First-principles data

binary-encounter-Bethe (BEB) theory on Hartree-Fock orbitals with an ωB97M-V threshold gives gaseous GeH3(NH2) (name: aminogermane) (remark: not checked against measurements) a total EI cross section (10 eV) of 0.0259 Å², a total EI cross section (12 eV) of 0.291 Å², a total EI cross section (15 eV) of 1.11 Å², a total EI cross section (20 eV) of 2.78 Å², a total EI cross section (30 eV) of 5.16 Å² and a total EI cross section (50 eV) of 6.88 Å². transition-state theory on r2SCAN+rVV10 gives the reaction MoCl5 → MoCl4* + Cl* at a full inhibitor layer of hexanethiol (bound by HexSH → C6H13S* + ½ H2; 5.6 per nm²), less one molecule per cell, on clean TiN (100) facet (1.78 nm² supercell, gas pressure 10 Pa) (remark: not checked against measurements; from a constrained structure, not a true saddle; other bonds change too; the inhibitors move aside, over an unknown barrier; the top may be a constrained point on the way into the layer; with estimated vibrations) a log10 of the backward rate constant (s⁻¹) at 400 °C of -7.6. HSE06 on r2SCAN geometries gives an In atom (bonded to 5 O; to 6 O without the defect; 2.20 Å from the defect) at an O vacancy (charge +2; the missing O was bonded to 1 In, 2 Ga and 1 Zn; nearest metals In at 2.2 Å, Ga at 2.2 Å, Ga at 2.4 Å, Zn at 3.1 Å and Ga at 3.2 Å) in non-crystalline In–Ga–Zn oxide with [In]:[Ga]:[Zn] = 4:2:3 (remark: such values missed their lab check, which had only other elements; a learned potential made the glass; the structure isn't a minimum in HSE06) a C_Q (e²qQ/h) of ¹¹⁵In of 248 MHz. RPBE + transition-state theory with r2SCAN vibrations predicts that orthorhombic HfAl in Cmcm (ideal stoichiometry) (remark: the same calculation in r2SCAN missed its lab check on diffusion in compounds; a lower path may exist) has an Ea of Hf net-transport diffusivity (not tracer) at 300 °C, ∥ c of 3.82 eV, a log₁₀(Dc / cm² s⁻¹) for net Hf transport at 100 °C (non-tracer) of -52.7, a log₁₀(Dc / cm² s⁻¹) for net Hf transport at 300 °C (non-tracer) of -34.7 and a log₁₀(Dc / cm² s⁻¹) for net Hf transport at 400 °C (non-tracer) of -29.7. r2SCAN-D4//ωB97X-D3(BJ) predicts that dissociative electron attachment to gas-phase RhHF₂ yielding H⁻ and RhF₂ (remark: not checked against measurements) has a thermochemical threshold at 0 K of 1.72 eV. transition-state theory on r2SCAN+rVV10 predicts that the reaction N-H* + MoCl5 → N-MoCl4* + HCl at a full inhibitor layer of methanesulfonic acid (bound by MeSO3H + NH2* → CH3SO3* + NH3; 3.4 per nm²) on amorphous Si₃N₄, surface groups: 4.3 NH₂/nm² + 4.3 NH/nm² (1.16 nm² supercell, gas pressure 10 Pa) (remark: not checked against measurements; an unconfirmed saddle; its edge-sharing tetrahedra may be unusually reactive; one patch of a glass that a learned potential made; the slab has a lower form; with estimated vibrations) has a kB T² d ln k/dT for the reaction from the adsorbed state at 400 °C of 2.12 eV, a log10 of the prefactor of the reaction from the adsorbed state in s⁻¹ at 400 °C of 13.2, a log10 of the surface reaction rate constant relative to the adsorbed state, k in s⁻¹, T = 400 °C of -2.7, a log10 of the backward rate constant (s⁻¹) at 400 °C of -0.5 and a log10 of the reactive uptake coefficient at 400 °C of -16.0. HSE06+D3(BJ)//r2SCAN+rVV10 predicts that a 6-atom W cluster on monolayer h-BN (unreacted with the surface) (remark: the same calculation in r2SCAN+rVV10 missed its lab check; the program warned about an electronic state) has an energy of the heaped or upright form less the flat-lying form of -3.04 eV. r2SCAN-D4//ωB97X-D3(BJ) predicts that the gas-phase dissociative electron attachment e⁻ + GaH2(PH3) → GaH(PH3) + H⁻ (remark: not checked against measurements) has a thermochemical threshold at 0 K of 1.44 eV. rev-vdW-DF2 predicts that the conversion of adsorbed WOCl₄ and adsorbed SiH₃ into adsorbed WOCl₃ and adsorbed SiH₃Cl on Si-terminated tetragonal WSi₂(112) (remark: this method missed its lab check; further bonds break past the saddle) has a reaction barrier referenced to the separately adsorbed reactants of 1.14 eV. r²SCAN predicts that an O atom (bonded to 3 In and 1 Zn; 2.89 Å from the defect) at an O vacancy holding one H (charge -1; as H on metal; the missing O was bonded to 3 In; nearest metals In at 1.9 Å, In at 2.0 Å, In at 2.4 Å, In at 2.7 Å and Zn at 4.0 Å) in amorphous In-Zn oxide (In:Zn = 5:1) (remark: such values missed their lab check; a learned potential made the glass; the structure isn't a minimum in HSE06; it may ionize in a larger cell; metals trap two of the electrons, and in HSE06 such forms are almost never as stable as charge +1) has a ¹⁷O quadrupolar coupling constant C_Q of 1.21 MHz and an electric field gradient asymmetry parameter of 0.85. r²SCAN gives Gd-substituted Al₀.₆₇Sc₀.₃₃N in the zinc blende structure, with a Gd cation site fraction of 8.33% (relaxed lattice parameters and positions (zero stress), one Al₂₈Sc₁₆Gd₄N₄₈ SQS, no configurational averaging) (remark: not checked against measurements) a ΔE vs. wurtzite (B4) of 126.3 meV per formula unit. r2SCAN+rVV10 gives the band of the C-H stretch of CH bonded to two C and Ru (4 modes per cell) at the reacting site after the step O-H* + Ru(EtCp)(dmpd) → O-Ru(EtCp)* + Hdmpd (dmpd = 2,4-dimethylpentadienyl) on (101) surface of α-cristobalite SiO₂ with 4.9 Q³ silanols/nm² (cell area 1.6 nm²) (remark: such values missed their lab check in r2SCAN+rVV10; the product may have lower forms) a harmonic vibrational frequency (intensity-weighted average) of 3201 cm^-1, a Morse-corrected vibrational frequency of 3074 cm^-1 and a harmonic wavenumber after deuteration (H → D) of 2369 cm^-1. HSE06 on r2SCAN geometries predicts that a Ga atom (bonded to 5 O; 3.89 Å from the defect) at an O vacancy (charge +2; the missing O was bonded to 3 In and 1 Ga; nearest metals Ga at 2.1 Å, In at 2.2 Å, In at 2.6 Å, In at 2.6 Å and Ga at 3.3 Å) in amorphous InGaO_x (In/Ga = 2/1) (remark: such values missed their lab check; a learned potential made the glass) has a ⁷¹Ga QCC (C_Q) of 12.2 MHz. ωB97M-V//ωB97X-D3(BJ) gives gaseous BiMe2 (name: dimethylbismuth) (remark: not checked against measurements) a vertical IE of 7.18 eV, a vertical electron affinity of 0.80 eV, an EA (adiabatic) of 0.90 eV and a vertical detachment energy (VDE) of the anion of 0.90 eV. r2SCAN on r2SCAN+rVV10 geometries gives a C atom (bonded to 3 H and Al, and to Al of the surface; one of 3 alike) of intact adsorbed AlMe3 on bare α-Al2O3(0001) (coverage 0.73 per nm²) (remark: at best metastable, as a reacted form is lower) a Bader atomic charge q(C) in the electronic ground state of -0.84 e, a Bader charge of C with the core hole (hole charge included) of -1.41 e and an adsorbate's uptake of Bader electrons in response to core ionisation (overstates the charge transfer) of 0.16. r²SCAN predicts that hydrogen at an interstitial site in hexagonal vanadium disilicide in P6₂22 (lowest-energy site, H coordinated by 2 V and 2 Si) (remark: rough, from a coarse k-mesh) has a trace of the relaxation volume tensor of 2.7 Å^3. RPBE//rev-vdW-DF2 gives the fragmentation of surface-bound Mo(HF)N into surface-bound MoN and HF on the (001) face of beta-Mo₂N terminated by molybdenum and nitrogen (remark: the top lies below the separated reactants or products) an activation barrier relative to the adsorbed reactant of 0.24 eV. B2GP-PLYP-D3(BJ)//ωB97X-D3(BJ) gives the gas-phase dissociation SiEt(NMe2)3 → SiEt(NMe2)2 + NMe2 (remark: not checked against measurements) a BDE(0 K) of 4.14 eV. PBEsol on r2SCAN geometries gives lithium diffusion via vacancies in orthorhombic nickel monosilicide in Pnma (Si sublattice, paired with V_Si, lattice parameters b < a < c) (remark: the same calculation in r2SCAN missed its lab check) an extrinsic diffusion activation energy (fixed vacancy concentration) of 1.26 eV. GGA-PBEsol gives a substitutional gallium atom in cubic silver in Fm3̄m (remark: this method missed its lab check) an isotropic elastic dipole (positive for lattice expansion) of -0.6 eV. r2SCAN+rVV10 predicts that the reaction Si-O + H2O → Si-OH + H-O of one molecule with one Si-O bond in glassy La₂Si₂O₇ (at one 1.62 Å bond selected for low product energy, attacked Si coordinated by 4 O, leaving O by 1 Si and 2 La, its other bonds at 100° and 145° to the breaking bond) (remark: this method missed its lab check on reaction energies; a learned potential made the glass; other bonds change too; the search is unsure in glasses with a metal) has a ΔGr (T = 25 °C, pi = 1 bar for every gas) of -0.83 eV, a ΔGr (T = 400 °C, pi = 1 bar for every gas) of -0.19 eV and a ΔGr (T = 900 °C, pi = 1 bar for every gas) of 0.62 eV. HSE06 gives interstitial hydrogen in low-density amorphous InGaZnO₄ (5.24 g/cm³) (mean over 4 sites with 1 In + 1 Zn around the site, Fermi level at the conduction band minimum, against ½H2) (remark: a learned potential made the glass; not checked against measurements) a q = -1 formation energy (hydride-only data for q = -1) of 1.00 eV. a collision-limit estimate on ωB97M-V//PBE0-D3(BJ) gives the gas-phase reaction Hf(NH2)2(NMe2)2 → Hf(NH2)2(NMe2) + NMe2 (remark: not checked against measurements) a log10 k∞ (s⁻¹), upper bound, 200 °C of -23.4, a log10 k∞ (s⁻¹), upper bound, 300 °C of -16.0 and a log10 k∞ (s⁻¹), upper bound, 400 °C of -10.7. LAK on r2SCAN geometries gives a Zn atom (bonded to 4 O; 2.69 Å from the defect) at interstitial H (charge +1; as a hydroxyl; nearest metals Zn at 2.4 Å, Zn at 2.4 Å, Zn at 2.5 Å, Zn at 2.7 Å and Zn at 2.8 Å) in non-crystalline In–Ga–Zn oxide with [In]:[Ga]:[Zn] = 1:1:4 (remark: such values missed their lab check; a learned potential made the glass) a QCC C_Q for Zn-67 of 15.4 MHz. CCSD(T)//ωB97X-D3(BJ) gives the gas-phase ion-pair formation e⁻ + SiCl2(NMe2) → SiCl(NMe2)⁺ + Cl⁻ + e⁻ (remark: not checked against measurements) a thermochemical threshold at 0 K of 7.68 eV. LAK on r2SCAN geometries gives a Ga atom (bonded to 4 O; 2.60 Å from the defect) at interstitial H (charge -1; as H on metal; nearest metals Zn at 1.7 Å, In at 2.1 Å, Zn at 2.3 Å, Ga at 2.6 Å and In at 3.2 Å) in non-crystalline In–Ga–Zn oxide with [In]:[Ga]:[Zn] = 1:1:2 (remark: such values missed their lab check; a learned potential made the glass; usually not the lowest form at this charge) a ⁷¹Ga QCC (C_Q) of -12.5 MHz. transition-state theory on ωB97M-V//r2SCAN+rVV10 gives the reaction GeH4(g) + H* → GeH3* + H2(g) (exchange with a surface group; the molecule's Ge atom gives one of its own H atoms to the leaving group, and takes the surface's) at a surface Si atom that is rebonded to a step on Si(001)-(2×1)-H surface with SB steps (rebonded) (4.73 nm² surface cell) (remark: not checked against measurements) a log10 of the number of barrier crossings per second per free site from the gas at 1 Torr, 400 °C of -9.4, a log10 of the number of barrier crossings per second per free site from the gas at 1 Torr, 600 °C of -6.0, a log10 of the number of barrier crossings per second per free site from the gas at 1 Torr, 800 °C of -3.8, a log10 of the number of barrier crossings per second per free site from the gas at 1 Torr, 1000 °C of -2.3, a log10(k/s⁻¹) from the adsorbed state at 400 °C of -2.4 and a log10(k/s⁻¹) from the adsorbed state at 600 °C of 1.2. r2SCAN-D4//ωB97X-D3(BJ) gives gaseous NiCp2 (name: bis(cyclopentadienyl)nickel) a vertical IE of 6.45 eV. ωB97M-V//ωB97X-D3(BJ) predicts that the H⁻ + GaHBr dissociation channel of isolated GaH₂Br⁻ (remark: not checked against measurements) has a dissociation energy at 0 K of 3.31 eV. ωB97M-V/SMD//B3LYP-D4 predicts that the second transition state in the aqueous cleavage of the Si-Cl bond of SiCl(OH)2-Cl by acid hydrolysis with H3O⁺ (3 further explicit waters, etchant at 1 mol/L, associative path; at this point: Si-Cl breaks and H transfer) has a WBI of the Si–Cl bond to the leaving group of 0.54, a partial charge on the central Si from IAO population analysis of 1.63 e and an IAO charge q(Cl) of the leaving atom of -0.57 e. scalar-relativistic r2SCAN gives an isolated pair of neutral Rh and Xe atoms (lowest electronic state found, spin-unrestricted) a Nα − Nβ at R = 2.4 Å of 1 and a Nα − Nβ at R = 2.6 Å of 1. PBEsol + defect scattering theory gives oxygen at an interstitial site in tetragonal ditantalum silicide in I4/mcm (remark: not checked against measurements; spin-orbit coupling would change it) a Tr(Δρ0)/(3c) (c → 0) of 30.1 μΩ cm per at.%.